DFT (r2SCAN) run on Sc5GeS5 in C2/m, (100) surface, 11.0 Å film finished: specific surface energy = 1.58 J m-2